DFT results

Sc2S3(001) grown on Ca2Ge(011) | r2SCAN+rVV10 | work of separation W_sep: 1.55 J m⁻² | closest atomic contact across the interface: 2.62 Å | interface dipole: 2.26 eV
TiAlN2(001) [rock salt (100)] grown on tetragonal BaTiO3(100) | r2SCAN+rVV10 (remark: this method failed a lab check: work of separation) | work of separation W_sep: 4.14 J m⁻²
Ti(10-10) grown on BeSiN2(010), lattice match 3 | r2SCAN+rVV10 (remark: this method failed a lab check: work of separation) | work of separation W_sep: 3.33 J m⁻²
Pm-3m NdHg(100) on I-42d CdSiAs2(101) | r2SCAN+rVV10 (remark: this method failed a lab check: work of separation) | work of separation W_sep: 2.30 J m⁻²
Al-terminated Ti2AlC(0001) covered by Zn(0001) | r2SCAN+rVV10 | work of separation W_sep: 1.73 J m⁻² | contact angle (CA): 0 deg | interfacial spacing d: 2.29 Å
P31c Ge3N4(10-10) on Pnma GdScO3(001) | r2SCAN+rVV10 | work of separation W_sep: 2.48 J m⁻² | closest atomic contact across the interface: 1.74 Å | interface dipole: 1.12 eV
Ag(111) grown on SrWO4(112) | r2SCAN+rVV10 (remark: this method failed a lab check: work of separation) | work of separation W_sep: 0.576 J m⁻²
TiO2(112) [I4_1/amd] grown on Bi2Te3(0001) | r2SCAN+rVV10 | work of separation W_sep: 0.232 J m⁻² | closest atomic contact across the interface: 3.19 Å | interface dipole: 0.367 eV
polar orthorhombic hafnia-type ZrO2(110) covered by Cr(110) | r2SCAN+rVV10 (remark: this method failed a lab check: a work of adhesion's change between two substrates) | work of separation W_sep: 2.23 J m⁻² | min(W_sep, 2γ_metal): 2.23 J m⁻² | contact angle (CA): 107 deg
CaPdF6(01-12) grown on Al4C3(0001) | r2SCAN+rVV10 | work of separation W_sep: 2.59 J m⁻² | closest atomic contact across the interface: 1.71 Å | interface dipole: 2.88 eV
Sn(100) on N-ended MoN(11−20) (δ-MoN structure) | r2SCAN+rVV10 | work of separation W_sep: 0.830 J m⁻² | min(W_sep, 2γ_metal): 0.828 J m⁻² | contact angle (CA): 66.8 deg | interfacial spacing d: 2.16 Å
TmAu(111) grown on In(101) | r2SCAN+rVV10 | work of separation W_sep: 2.10 J m⁻² | closest atomic contact across the interface: 2.97 Å | contact potential Vc: -1.26 eV
VN(100) grown on Pt(100) | r2SCAN+rVV10 | work of separation W_sep: 2.91 J m⁻² | closest atomic contact across the interface: 2.29 Å | contact potential Vc: -2.05 eV
CuGaS2(101) grown on cubic La2O3(110) | r2SCAN+rVV10 | work of separation W_sep: 1.13 J m⁻² | closest atomic contact across the interface: 1.81 Å | interface dipole: 2.12 eV
Rh(100) grown on hexagonal NbN(10-10), lattice match 3 | r2SCAN+rVV10 | work of separation W_sep: 3.32 J m⁻² | closest atomic contact across the interface: 2.05 Å | contact potential Vc: -0.406 eV
rhombohedral MoS2(0001) grown on hexagonal GaN(0001)A | r2SCAN+rVV10 | work of separation W_sep: 0.560 J m⁻² | closest atomic contact across the interface: 1.61 Å | interface dipole: 0.221 eV
CuAl2(110) grown on bcc W(100), lattice match 4 | r2SCAN+rVV10 | work of separation W_sep: 4.85 J m⁻² | closest atomic contact across the interface: 2.55 Å | contact potential Vc: 0.105 eV
P4/nmm ThOSe(001) on P-4m2 InGaP2(001) [zincblende (100)] | r2SCAN+rVV10 | work of separation W_sep: 0.805 J m⁻² | closest atomic contact across the interface: 2.69 Å | interface dipole: 0.0617 eV
Mo2C(101) grown on TiAl(110) | r2SCAN+rVV10 | work of separation W_sep: 3.88 J m⁻² | closest atomic contact across the interface: 2.03 Å | contact potential Vc: 0.0980 eV
Ta2C(01−12) covered by AgMg(110) | r2SCAN+rVV10 | work of separation W_sep: 2.55 J m⁻² | min(W_sep, 2γ_metal): 2.18 J m⁻² | contact angle (CA): 0 deg | interfacial spacing d: 1.97 Å
CaWO4(001) grown on c-BN(100) | r2SCAN+rVV10 | work of separation W_sep: 2.78 J m⁻² | closest atomic contact across the interface: 1.56 Å | interface dipole: -2.97 eV
Ca3SiO(100) grown on Ga2AsP(100) [zincblende (110)] | r2SCAN+rVV10 | work of separation W_sep: 1.41 J m⁻² | closest atomic contact across the interface: 2.22 Å | interface dipole: -2.79 eV
Li2O(111) grown on ZnPdF6(01-12) | r2SCAN+rVV10 | work of separation W_sep: 0.891 J m⁻² | closest atomic contact across the interface: 1.92 Å | interface dipole: -3.84 eV
Fe3C(110) grown on NdMg2(100) | r2SCAN+rVV10 | work of separation W_sep: 2.77 J m⁻² | closest atomic contact across the interface: 2.51 Å | contact potential Vc: 1.36 eV